Computed values

compound, symmetry, case, method, remark, result
Ti0.75Lu0.25B2, P6/mmm, random alloy, r2SCAN, -, mean first-shell distance R for Ti–B pairs 2.43 angstrom; mean first-shell distance R for Lu–B pairs 2.47 angstrom
AgZn2InTe4, I-42m, "Sr on Ag's site, in the growth that favours it most", r²SCAN+rVV10 with HSE06 band edges, -, defect formation energy at the valence band maximum (q = +1) 1.10 eV; defect formation energy at the valence band maximum (q = -1) 3.74 eV
HfTi4Bi4, I4/m, "(110) surface, terminated by Bi over Ti", r2SCAN, -, on-site magnetic moment μ of the outermost Ti atoms 0.91 Bohr magnetons; on-site magnetic moment μ of the outermost Hf atoms 0.31 Bohr magnetons
Hf2Ag, I4/mmm, "(001) surface, terminated by half a plane of Ag over Hf", r2SCAN, -, displacement of surface silver atoms away from the middle of the slab -0.10 angstrom
CsAs2Se3, Pnma, "Br on Se's site, site 4c at 0.09 0.25 0.59", r²SCAN+rVV10 with HSE06 band edges, -, (1+/0) thermodynamic transition level above the valence band edge 1.16 eV; donor ionization energy (1+/0) 0.92 eV; acceptor ionization energy (0/1−) 1.31 eV; (0/1−) thermodynamic transition level below the conduction band edge 0.77 eV
CaAuAl, Pnma, "migration of the Al vacancy, path: the easiest", r²SCAN on a learned potential's paths, -, barrier height for migration 1.68 eV
Te3SeO8, P-1, "S substitutional on O (S_O), 2i site at (0.32, 0.36, 0.07)", HSE06, further charges may be stable, (2−/4−) thermodynamic transition level above the valence band edge 2.68 eV; (2−/4−) thermodynamic transition level below the conduction band edge 1.29 eV
Co2GaGe2, P-3m1, "(01-11) surface, terminated by Ge over Co", r2SCAN, -, displacement of surface germanium atoms away from the middle of the slab -0.18 angstrom
HfTiN2, R-3m, "(10-11) surface, terminated by Hf over N", r2SCAN, -, vacuum work function 3.7 eV
zinc-blende gallium arsenide, F-43m, "Al substitutional on Ga (Al_Ga), growth conditions giving the lowest defect formation energy", r²SCAN with HSE06 band edges, -, defect formation energy at the valence band maximum (q = 0) 0.03 eV
Zn3BeS4, I-42m, -, r2SCAN, -, E_hull 12 meV per atom; cohesive energy 3.53 eV atom⁻¹; density 3.81 g/cm³
Pt3B, Imm2, "(010) surface, terminated by Pt over PtB", r2SCAN, -, direction-averaged surface stress (tensile positive) 2.3 N/m
Bi2O2(SO4), C2/c, "Zr on Bi's site, in the growth that favours it most", r²SCAN with HSE06 band edges, further charges may be stable, defect formation energy at the valence band maximum (q = +1) -1.55 eV; defect formation energy at the valence band maximum (q = -1) 5.38 eV
Ca4GeP4, P4_2/nmc, "vacant P site (Va_P), growth conditions giving the lowest defect formation energy", r²SCAN with HSE06 band edges, further charges may be stable, defect formation enthalpy with the Fermi energy at midgap 0.51 eV
BaYZn3GaO7, P6_3mc, "(11-20) surface, terminated by half a plane of Zn2O4 over BaYZnGaO3, from the bulk band edges", HSE06, -, electron affinity (EA) 2.9 eV
AgZn2GaSe4, I-42m, "vacant Se site (Va_Se), growth conditions giving the lowest defect formation energy", r²SCAN with HSE06 band edges, -, defect formation energy at the valence band maximum (q = +2) 0.73 eV; defect formation energy at the valence band maximum (q = 0) 2.15 eV; defect formation energy at the valence band maximum (q = -1) 4.07 eV; defect formation energy at the valence band maximum (q = -2) 6.06 eV
bromellite (beryllium oxide), -, vacant O site paired with a F substitutional on O (Va_O–F_O), HSE06, shallow levels aren't counted, most positive stable charge state 3 e
NiIn2S4, Imma, "(110) surface, ending in half a plane of In over S", r2SCAN, -, energy separation of unfilled surface states below the conduction-band bottom 0.81 eV; direction-averaged surface stress (tensile positive) 1.6 N/m
PuRuB2, Pnma, "(100) surface, terminated by Ru over 2 B", r2SCAN, -, direction-averaged surface stress (tensile positive) 1.2 N/m
Cd4Te3Se, Pmm2, "(100) surface, terminated by Cd2TeSe over Cd2Te2, from the bulk band edges", r²SCAN+rVV10, -, electron affinity (EA) 4.5 eV
YCuS2, Pnma, "Cl on S's site, site 4c at 0.3 0.25 0.26", r²SCAN with HSE06 band edges, further charges may be stable, (1+/1−) thermodynamic transition level above the valence band edge 2.57 eV; (1+/1−) thermodynamic transition level below the conduction band edge 0.09 eV
Na5Pr4Si4O16F, I-4, "H interstitial (H_i), growth conditions giving the lowest defect formation energy", r²SCAN with HSE06 band edges, -, defect formation energy at the valence band maximum (q = +1) -1.83 eV; defect formation energy at the valence band maximum (q = 0) 3.08 eV; defect formation energy at the valence band maximum (q = -1) 6.35 eV
V2Te2O9, P2_1/c, "Sb substitutional on Te (Sb_Te), 4e site (0.46, 0.22, 0.56)", r²SCAN with HSE06 band edges, -, emission linewidth at 300 K for electron capture by the 0 charge state 0.58 eV
La2Al2Ge3, C2/m, "(001) surface, terminated by La over Ge", r2SCAN, -, displacement of surface lanthanum atoms away from the middle of the slab -0.20 angstrom
K2Mn(SO4)2·2H2O, P-1, "(100) surface, terminated by O over O, O and H", r²SCAN+U, -, energy separation of unfilled surface states below the conduction-band bottom 0.30 eV; direction-averaged surface stress (tensile positive) 0.3 N/m
Sc5Se6, C2/m, -, r2SCAN, -, cell volume per atom 22 Å3/atom
half-Heusler TiRhSb, F-43m, "(110) surface, terminated by TiRhSb over TiRhSb", r2SCAN, -, surface energy γ 1.7 J/m²
beta-RbMnCl3·2H2O, -, "(021) surface, terminated by ClH over RbMnClH2O2", r²SCAN+U, -, surface energy γ 0.2 J/m²
AlGeO3, P-31m, C substitutional on O (C_O), r²SCAN with HSE06 band edges, -, "zero-phonon line energy E_ZPL for capture of a hole by the defect with charge -1 3.15 eV; lattice reorganization energy λ (h⁺ capture, initial q = -1) 1.13 eV; ⟨ħω⟩ (h⁺ capture, initial q = -1) 70 meV; lower limit of the Huang-Rhys parameter for hole capture at q = -1 16.0; ΔEb (classical, nonradiative hole capture, q = -1) 0.90 eV; photoluminescence peak energy for radiative recombination of a valence-band hole with the defect in charge state -1 2.02 eV"
Al6C3N2, R-3m, "neutral vacant N site (Va_N), at the N-rich extreme", r2SCAN, -, unrelaxed formation energy E_f 5.21 eV
sphalerite zinc selenide, -, Al substitutional on Zn (Al_Zn), HSE06, shallow levels aren't counted, only thermodynamically stable charge state 1 e
TlCd(NO2)3, R3, O self-interstitial (O_i), r²SCAN with HSE06 band edges, -, (1+/0) thermodynamic transition level above the valence band edge 0.20 eV; donor ionization energy (1+/0) 3.66 eV; acceptor ionization energy (0/1−) 1.24 eV; (0/1−) thermodynamic transition level below the conduction band edge 2.62 eV; (1−/2−) thermodynamic transition level above the valence band edge 3.25 eV; (1−/2−) thermodynamic transition level below the conduction band edge 0.60 eV